Calculated properties

Within DFT (LDA), B-doped wurtzite GaN with B on 4.17% of cation sites ((0001) film at +3% biaxial strain, one quasi-random Ga46B2N48 cell, lowest unconstrained path found for polarization reversal in 48 formula units) (remark: not checked against measurements) is found to have a ferroelectric switching barrier of 100.6 meV per formula unit.

Within HSE06-D3(BJ)//r2SCAN+rVV10, the reaction Al* + 3 F* + 2 Zn(C2H5)2(g) → Al vacancy + AlF(C2H5)2(g) + 2 ZnF(C2H5)(g) at a top Al atom (originally bonded to 2 O and 2 F) on amorphous Al2O3 with 7.2 F/nm² (1.11 nm² cell) (remark: r2SCAN+rVV10 missed its lab check on which materials etch; one patch of a glass that a learned potential made; the surface is metastable, as it has a lower form) is found to have an overall reaction energy per atom removed of 4.52 eV.

Bis(ethylcyclopentadienyl)ruthenium adsorbed on a full inhibitor layer of tris(dimethylamino)(methyl)silane (bound by SiMe(NMe2)3 + H* → SiC5H15N2* + C2H7N; 1.4 per nm²) on amorphous SiO2 with 4.1 OH per nm² (1.45 nm² cell) was studied in HSE06-D3(BJ)//r2SCAN+rVV10 (remark: not checked against measurements; one patch of a glass that a learned potential made; the slab has a lower form), where its energy of molecular adsorption, with negative values meaning bound equals -0.96 eV.

Within ωB97X-D3(BJ), gaseous MnOBr (name: bromooxomanganese) is found to have a d(Mn–O) of 1.779 Å, a d(Mn–Br) of 2.327 Å and an angle between the Mn–Br and Mn–O bonds of 180 deg.

Within DFT (r2SCAN), a Ga atom (bonded to 4 O; 3.59 Å from the defect) at interstitial H (charge -1; as H on metal; nearest metals Ga at 1.6 Å, In at 2.2 Å, Ga at 3.0 Å, Zn at 3.0 Å and Ga at 3.3 Å) in amorphous In-Ga-Zn-O (In:Ga:Zn = 2:3:1) (remark: such values missed their lab check; a learned potential made the glass; usually not the lowest form at this charge; includes a lasting rearrangement of the glass) is found to have a gallium-71 quadrupolar coupling C_Q of -7.6 MHz and a η_Q of 0.19.

Within B2GP-PLYP-D3(BJ)//ωB97X-D3(BJ), dissociative electron capture by gaseous GeF2Br to give GeF2 + Br⁻ (remark: not checked against measurements) is found to have a minimum energy thermochemically required for the reaction at 0 K of -2.15 eV.

Within rev-vdW-DF2, subsurface F_i below the stepped Mo(321) surface (the most weakly bound atom of an adsorbed layer of 5.4 F atoms/nm² (3 per cell), with the others left on the surface, most stable site 2.15 to 4.3 Å deep) (remark: this method missed its lab check on pure metals) is found to have an energy referenced to fluorine adsorbed on the surface of 5.85 eV.

Within r2SCAN+rVV10, tetragonal-phase ZrO2 with space group P42/nmc (clamped to the polar phase's (101) plane at +2% biaxial strain, in its own lowest orientation) (remark: not checked against measurements) is found to have a pseudocubic lattice parameter, shortest axis of 5.079 Å, an intermediate axis length of the pseudocubic unit cell of 5.162 Å and a longest edge of the pseudocubic cell of 5.231 Å.

Within DFT (r2SCAN), a Ga atom (neighbours O at 1.82, 1.83, 1.87 and 1.89 Å; nearest metal In at 3.01 Å; 2.6 Å from the defect) at interstitial H (charge +1; as a hydroxyl; nearest metals Zn at 2.4 Å, Zn at 2.5 Å, Zn at 2.6 Å, Ga at 2.6 Å and In at 2.6 Å) in a-InGaZnO4 (cooling rate 270 K/ps) (remark: such values missed their lab check; a learned potential made the glass) is found to have a gallium-71 quadrupolar coupling C_Q of -18.3 MHz and a η_Q of 0.78.

the second transition state in the aqueous oxidation of the Si-Ge bond of Si(GeH3)(OH)2-GeH3 (a cluster model of SiGe) by H2O2 with H3O⁺ (3 further explicit waters, etchant at 1 mol/L, its parts already together, multistep oxidation; at this point: Ge-O forms, Si-Ge breaks, O-O breaks and H transfer) was studied in ωB97M-V/SMD//B3LYP-D4, where its Si–Ge(leaving group) Wiberg bond index equals 0.68, its IAO-derived charge of the silicon center equals 1.24 e and its q_IAO(leaving Ge) equals 0.12 e.

An In atom (bonded to 4 O; to 6 O without the defect; 2.77 Å from the defect) at an O vacancy (charge +2; the missing O was bonded to 3 In and 1 Zn; nearest metals Zn at 2.1 Å, In at 2.5 Å, In at 2.8 Å, In at 2.9 Å and Zn at 3.2 Å) in amorphous In-Ga-Zn oxide (In:Ga:Zn = 5:1:3) was studied in DFT (r2SCAN) (remark: not checked against measurements; a learned potential made the glass; includes a lasting rearrangement of the glass; without the cell's charged background, about 0.2 eV higher per unit of positive charge; with the core hole its sign may differ), where its initial-state indium 1s core-electron binding energy minus its mean value in the film without defects equals -0.04 eV and its In 1s BE shift (initial state only, same atom, defective minus pristine) equals -0.09 eV.

Within a collision-limit estimate on r2SCAN-D4//PBE0-D3(BJ), the gas-phase reaction BMe2(NCO) → BMe2 + NCO (remark: not checked against measurements) is found to have a log10 of an upper bound on the high-pressure rate constant in s⁻¹ at 200 °C of -41.6, a log10 of an upper bound on the high-pressure rate constant in s⁻¹ at 300 °C of -31.0 and a log10 of an upper bound on the high-pressure rate constant in s⁻¹ at 400 °C of -23.6.

Within r2SCAN-D4/SMD//B3LYP-D4, the aqueous cleavage of the Si-O bond of Si(OSiH3)2(OCH3)-OSiH3 (a cluster model of SiO2) by HF with H3O⁺ (3 further explicit waters, etchant at 1 mol/L, its parts already together, an alternative to the lowest path found, associative path) (remark: this method missed its lab check) is found to have a Δ‡G at 25 °C (greatest increase from the reactants or any preceding local minimum) of 61.8 kJ mol⁻¹.

Within PBE0-D3(BJ) on r2SCAN+rVV10 geometries, the reaction Si-N + H2O → Si-OH + H-N of one molecule with one Si-N bond in amorphous SiBCN with 8 at.% H (Si28B24N54C8H10 model) (at one 1.84 Å bond picked for a low transition state, with the attacked Si bonded to 4 N, and the leaving N to 3 Si at angles of 108° and 129° to the bond) (remark: the glass is a bond-switching model; this glass's gap and easiest reactions may be those of defects) is found to have a theoretical electronic gap of the cell at k = 0 before the gas molecule enters of 4.30 eV, a theoretical zone-center band gap of the supercell with the intact molecule next to the reaction site of 4.37 eV, a theoretical gamma-point energy gap of the simulation cell at the TS geometry of 4.35 eV and a theoretical E_g(Γ) of the product cell of 4.39 eV.

the gas-phase abstraction Ir(MeCp)(cod) + OH → Ir(cyclo[CH2CH2CHCHCH2CHCHCH])(MeCp) + H2O (cod: 1,5-cyclooctadiene) was studied in transition-state theory with Eckart tunneling on PW6B95-D3(BJ)//ωB97X-D3(BJ) (remark: not checked against measurements; overstated, as the saddle lies below the reactants), where its log10 of the high-pressure-limit rate constant (cm³ molecule⁻¹ s⁻¹) at 100 °C equals -9.9, its log10 of the high-pressure-limit rate constant (cm³ molecule⁻¹ s⁻¹) at 200 °C equals -10.6, its log10 of the high-pressure-limit rate constant (cm³ molecule⁻¹ s⁻¹) at 300 °C equals -11.0 and its log10 of the high-pressure-limit rate constant (cm³ molecule⁻¹ s⁻¹) at 400 °C equals -11.4.

the reaction CHC* → C2* + H* on Ir(211) was studied in harmonic transition-state theory on optB88-vdW//rev-vdW-DF2 (remark: the same calculation in rev-vdW-DF2 missed its lab check on barriers), where its log10(k_1/s⁻¹), forward step, T = 200 °C equals 2.4, its log10(k_1/s⁻¹), forward step, T = 300 °C equals 4.3, its log10(k_1/s⁻¹), forward step, T = 400 °C equals 5.7 and its log10 of the backward rate constant in site⁻¹ s⁻¹ at 300 °C and unit coverages equals 5.4.

Within DD-PBE0 on HSE06 geometries, Al on Si's site next to interstitial Cr in diamond cubic Si [Fd-3m] (charge 0, spin 5/2, about C3v symmetry, nucleus: Si with 4 Si at 2.36 Å, 4.53 Å from the atom with the most spin, mean of 3 alike) (remark: the isotropic part lacks core polarization) is found to have an isotropic HFCC of ²⁹Si of -3.34 MHz and a b(²⁹Si) (A∥ = a + 2b) of -0.18 MHz.

An O atom (bonded to 3 Ga; 3.27 Å from the defect) at interstitial H (charge +1; as a hydroxyl; nearest metals Ga at 2.4 Å, Ga at 2.4 Å, Ga at 2.7 Å, Ga at 2.7 Å and Ga at 2.7 Å) in amorphous Ga2O3 was studied in DFT (r2SCAN) (remark: such values missed their lab check; a learned potential made the glass), where its electric quadrupole coupling constant C_Q of the O-17 nucleus equals 6.06 MHz and its η_Q equals 0.74.

CCCHCCHO on the (111) surface of copper was studied in rev-vdW-DF2, where its adsorbate net charge from Bader charge analysis equals -1.06 e, its work function change upon adsorption at one adsorbate per 0.9 nm² equals -0.52 eV and its maximum harmonic vibrational wavenumber of the adsorbate equals 2996 1/cm.

Within transition-state theory on optB88-vdW//r2SCAN+rVV10, bis(cyclopentadienyl)dimethylhafnium adsorbed on a full inhibitor layer of bis(dimethylamino)dimethylsilane (bound by SiMe2(NMe2)2 + H* → SiC4H12N* + C2H7N; 1.7 per nm²), less one molecule per cell, on amorphous HfO2 with 6.7 OH/nm² (1.19 nm² cell, gas at 10 Pa) (remark: not checked against measurements; one patch of a glass that a learned potential made; with estimated vibrations) is found to have a log10 of the equilibrium fractional coverage by the intact molecule at 250 °C, ignoring reactions of -1.7.

A C atom (in CF2; bonded to 2 F, and to Ta of the surface) of reacted CF4 (split into CF2 (on Ta) and 2 × F (on Ta)) on uncovered, distorted (100) face of TaN in its cubic phase (coverage 0.65 per nm²) was studied in RPBE ΔSCF on r2SCAN+rVV10 geometries (remark: its lab check passed, but had no case like this; the thin slab distorts; the surface is metastable, as it has a lower form; the slab is probably too thin, so it may be 0.4 eV off; other products may be lower), where its BE(C 1s) relative to the Fermi edge with single-line experimental calibration equals 286.02 eV.

the surface reaction SiCl3N(CH3)2(a) → SiCl2N(CH3)2(a) + Cl(a) on the Si termination of hexagonal MoSi2(10-11) was studied in rev-vdW-DF2 (remark: not checked against measurements), where its ΔE_rxn (species adsorbed separately) equals -1.21 eV.

Within r2SCAN+rVV10//rev-vdW-DF2, the reaction Ru(PF2)(PF3)2* → Ru(PF3)2* + PF2* on Ru(0001) (remark: this method puts whole depositions too far uphill) is found to have a ΔE_rxn (species adsorbed separately) of 0.08 eV.

an isolated system of one neutral copper atom and one neutral cadmium atom (lowest electronic state found, relative to the separate atoms) was studied in scalar-relativistic ωB97M-V (remark: not checked against measurements), where its pair interaction energy at an interatomic distance of 0.7 Å equals 632.2 eV, its pair interaction energy at an interatomic distance of 0.8 Å equals 385.0 eV, its pair interaction energy at an interatomic distance of 0.9 Å equals 242.8 eV, its pair interaction energy at an interatomic distance of 1 Å equals 155.5 eV, its pair interaction energy at an interatomic distance of 1.1 Å equals 100.4 eV and its pair interaction energy at an interatomic distance of 1.2 Å equals 64.33 eV.

An In atom (bonded to 6 O at 2.13 to 2.45 Å) in amorphous In-Ga mixed oxide with a molar In-to-Ga ratio of 3:1 (defect-free, quenched sample 2) was studied in HSE06 on r2SCAN geometries (remark: such values missed their lab check, which had only other elements; a learned potential made the glass), where its quadrupole coupling constant C_Q of ¹¹⁵In equals -111 MHz.

Within PBEsol ΔSCF on HSE06 geometries, an N atom (bonded to 1 Si at 1.75 Å and 3 Ga at 1.93 to 2.02 Å; 0.8 Å into the GaN from the interface at the N face (000-1) of GaN) in a stack of Si3N4 on the polar planes of GaN (remark: atoms' shifts narrowly missed their lab check; one small model of the interface) is found to have a N 1s XPS peak shift toward higher binding energy from the average position inside the GaN of 0.47 eV, an initial-state N 1s binding-energy shift with respect to the average line position in the GaN interior of 0.24 eV and a final-state screening component of the N 1s XPS shift from the mean line in the bulk-like region of the GaN of 0.23 eV.

B-doped wurtzite AlN with B on 25% of cation sites (stress-free, one quasi-random Al36B12N48 cell) was studied in r2SCAN+rVV10, where its ECN of Al equals 4.0, its average bond length of Al equals 1.872 Å, its ECN of B equals 3.8, its average bond length of B equals 1.630 Å, its ECN of N equals 3.5 and its average bond length of N equals 1.771 Å.

Yb-doped wurtzite GaN with Yb on 25% of cation sites (stress-free, one quasi-random Ga36Yb12N48 cell) was studied in DFT (PBEsol) (remark: not checked against measurements), where its v_L along c at constant D equals 6.01 km/s.

dissociative electron capture by gaseous C2H5Br to form the CH2Br⁻ anion and neutral CH3 (parent molecule: bromoethane) was studied in PBE0-D3(BJ)//ωB97X-D3(BJ) (remark: not checked against measurements), where its minimum energy thermochemically required for the reaction at 0 K equals 3.00 eV.

Shear displacement by [001] across the (010) plane in TiSi2 (titanium disilicide) [No. 63] (between atomic planes 1.58 Å apart, axes a < c < b) was studied in DFT (r2SCAN), where its Burgers vector magnitude of the slip equals 3.566 Å.

Within DFT (r2SCAN), Al-site Si (Si(Al)) in Al3Sc (scandium trialuminide) [No. 221] (remark: not checked against measurements) is found to have a relative formation energy of Si (most stable site = 0) under extreme Al-rich conditions, at which a native defect forms at no energy cost of 0.00 eV, a relative formation energy of Si (most stable site = 0) under extreme Sc-rich conditions, at which a native defect forms at no energy cost of 0.00 eV and a defect formation energy relative to the lowest-energy Si site, with chemical potentials halfway between their extremes of 0.00 eV.

Within ωB97M-V/SMD//B3LYP-D4, the aqueous cleavage of the Si-O bond of Si(CH3)3-OSiH3 (a cluster model of a low-k organosilicate) by OH⁻ with N(CH3)4⁺ (3 further explicit waters, etchant at 1 mol/L, its parts already together, associative path) (remark: this method missed its lab check) is found to have an electronic energy of the reactant complex relative to the isolated reactants of -33.0 kJ mol⁻¹, an electronic energy ΔE of the first TS (formation of the silicon-oxygen bond) with the isolated reactants as zero of 4.0 kJ mol⁻¹, an electronic energy of INT (adduct) relative to infinitely separated reactants of -12.1 kJ mol⁻¹, a second-step (Si–O bond scission) transition-state electronic energy relative to the reactants at infinite separation of -0.7 kJ mol⁻¹ and a ΔE_el(separated reactants → product complex) of -71.3 kJ mol⁻¹.